Simulation summary

r2SCAN with a full core hole gives an O atom (of a hydroxyl; neighbours Ga at 1.93 Å (which has 5 O), Ga at 1.94 Å (4 O); H at 0.970 Å; 0.97 Å from the defect) at interstitial H (charge +1; as a hydroxyl; nearest metals Ga at 2.5 Å, Ga at 2.5 Å, Zn at 2.9 Å, In at 3.0 Å and In at 3.9 Å) in amorphous 1:2:1 indium-gallium-zinc oxide (1 eV broadening, energy scale calibrated to ZnO's measured peak) (remark: such values missed their lab check; a learned potential made the glass) an onset of the O K-edge absorption (where the cross-section reaches 0.25 Mb) of 534.10 eV, a centroid of the O K-edge absorption (over 528 to 548 eV) of 539.32 eV, a peak energy of the O K-edge absorption (1st of 2 peaks) of 536.2 eV and a peak energy of the O K-edge absorption (2nd of 2 peaks) of 538.9 eV.
r2SCAN+rVV10 predicts that Ru_n (n = 6) on an α-cristobalite SiO₂(101) slab carrying 4.9 surface NH₂ groups/nm² (lowest form found, unreacted with the surface) (remark: this method missed its lab check; may include a change of the surface itself; rests on an intact structure that is metastable against reacting with the surface; the surface is metastable, as it has a lower form) has an energy to split into adsorbed clusters of 4 and 2 atoms of 4.40 eV.
HSE06 on r2SCAN geometries predicts that an O atom (bonded to 3 In and 1 Ga; to 4 In without the defect; 3.07 Å from the defect) at interstitial H (charge -1; as a hydroxyl; nearest metals In at 2.5 Å, In at 2.5 Å, In at 2.6 Å, In at 2.8 Å and In at 3.2 Å) in indium gallium oxide (amorphous, 3 In per 1 Ga) (remark: such values missed their lab check; a learned potential made the glass; metals trap two of the electrons, and in HSE06 such forms are almost never as stable as charge +1; includes a lasting rearrangement of the glass) has a quadrupole coupling C_Q of ¹⁷O of -3.22 MHz.
r2SCAN+rVV10//rev-vdW-DF2 gives the surface reaction O₃_ads → O₂_ads + O_ads on Ru(0001) with 2.9 × 10¹⁴ cm⁻² of preadsorbed PF₃ (1.02 nm² cell) (remark: the same calculation in rev-vdW-DF2 missed its lab check on clean surfaces' barriers; no saddle was found on the path) an energy of the proposed path's top relative to the gas-phase reactant of -0.10 eV.
RPBE//r2SCAN+rVV10 predicts that the etch step *WOCl2 + *Cl → WOCl3(g) (the W is an adatom, and takes Cl from the terrace) on W(110) whose terrace holds 5.3 Cl atoms per nm² (1.13 nm² cell) (remark: not checked against measurements) has a reaction energy (to the adsorbed products, before desorption) of -0.03 eV.
optB88-vdW on rev-vdW-DF2 geometries predicts that an ordered monolayer of the alkyne C6H10 (R-C≡CH → RCC* + ½ H2, R = butyl) on unmodified RuAl (110) surface (3.99 molecules per nm², 1 per cell) (remark: not checked against measurements; r2SCAN+rVV10's magnetism here may be an artefact) has a reaction energy per molecule (from the uncoated surface and the gas, negative if favourable) of -2.50 eV.
PBEsol gives a lone Ta ad-atom on Pd(100) (remark: the same calculation in r2SCAN+rVV10 missed its lab check on barriers; the adatom is metastable, as it's lower once it enters or rearranges the surface) a hopping diffusion barrier in the easiest direction of 2.063 eV and a barrier for exchange with a surface atom of 0.256 eV.
LDA on r2SCAN+rVV10 geometries predicts that a tetragonal PbZr₀.₅Ti₀.₅O₃(001) thin film (space group P4mm) with chromium (001) top and bottom electrodes shorted together (17 cation planes thick, ending in (Zr,Ti)O2, ordered alloy, bcc Cr strained to fit the film, abrupt single-domain model) (remark: the same calculation in r2SCAN+rVV10 missed its lab check; carriers spilled into the film in r2SCAN+rVV10, so barriers and fields reflect a pinned band edge, not the interface; includes any change in the interface's bonding) has a change in the electron barrier on polarization switching (pointing away from the electrode minus toward it) of 0.55 eV.